Calculated properties

At the DFT code (r2SCAN) level, magnesium-doped CuGaO2 with a dopant concentration of 10^20.5 cm⁻³, annealed at 450 °C after growth at 1100 °C, an anion share of 0.7, a copper share of 1 and a hydrogen partial pressure of 10^−1 bar (remark: hydrogen from H2 or its compound with the anion, whichever gives it the lower chemical potential) shows a log₁₀ of the hole density in cm⁻³ of 20.23 and an acceptor ionization energy EA of 0.452 eV.

At the VASP (PBEsol with hybrid band edges) level, MoSe2–40% WSe2 solid solution with 10^20.6 cm⁻³ Nb doping, grown at 1100 °C (anion share 0.65) shows a log₁₀ of the hole density in cm⁻³ of 20.60, an acceptor ionization energy EA of 0.144 eV and a solute supersaturation Δμ of -0.133 eV.